First-principles data

1. (111) surface of silicon with one H atop every top-layer Si atom, etch step (*Si)SiCl3 + HCl(g) → *SiH + SiCl4(g) (HCl breaking the last Si-Si back bond; once the site has reacted with 2 HCl), 1.15 nm² cell: ωB97M-V//r²SCAN+rVV10 with a CCSD(T) cluster correction (remark: not checked against measurements) E_ads of the reactant prior to reaction (more negative = stronger binding) -0.18 eV
2. low-cristobalite SiO2(101) with 4.9 single silanol groups per square nanometre, reaction O-Sn(NMe2)3* + OH → O-Sn(NMe2)2(OH)* + NMe2 (ligand's substitution by a radical; following O-H* + Sn(NMe2)4 → O-Sn(NMe2)3* + HNMe2; the grafted Sn is bonded to one O of the surface), 1.63 nm² cell: RPBE//r²SCAN+rVV10 (remark: not checked against measurements; an electron probably moves on adsorption; the surface has already gained unpaired spins) adsorption energy before reaction, E(adsorbed) − E(separated) -1.47 eV
3. clean Si(001)-(2×1) surface with a nearby Ge atom in the nearest equivalent top site without a bond to the reaction site, reaction GeH4(g) → GeH3* + H* (dissociative adsorption) at the two atoms of one dimer (bare Si and bare Si), 2.36 nm² cell: rev-vdW-DF2//r²SCAN+rVV10 (remark: not checked against measurements) adsorption energy before reaction, E(adsorbed) − E(separated) -0.47 eV, overall reaction energy, from the separated reactants to the product -2.15 eV
4. hydroxylated monoclinic-phase ZrO2 (001), bridging OH site density 7.5 per nm², reaction O-Hf(NEtMe)3* + H2O → O-Hf(NEtMe)2(OH)* + HNEtMe (co-reactant's ligand exchange; following O-H* + Hf(NEtMe)4 → O-Hf(NEtMe)3* + HNEtMe; the grafted Hf is bonded to two O and one OH of the surface), 1.07 nm² cell: HSE06-D3(BJ)//r²SCAN+rVV10 (remark: not checked against measurements) adsorption energy before reaction, E(adsorbed) − E(separated) -0.85 eV, reaction energy from separated reactants to separated products -0.62 eV, reaction energy at the most stable site found, from separated reactants to separated products -1.14 eV, reaction energy from separated reactants to adsorbed products, before desorption -1.19 eV, energy required to desorb the gaseous product 0.57 eV
5. otherwise hydrogen-terminated 4H-SiC(000-1) surface with steps one bilayer high, reaction C2H2(g) → C2H2* (addition to dangling bonds; one C atom bonds to each site) at an atom of a step's edge and a top atom bonded to it (bare Si and bare C), 2.62 nm² cell: rev-vdW-DF2//r²SCAN+rVV10 (remark: not checked against measurements) adsorption energy before reaction, E(adsorbed) − E(separated) -0.35 eV, overall reaction energy, from the separated reactants to the product -2.70 eV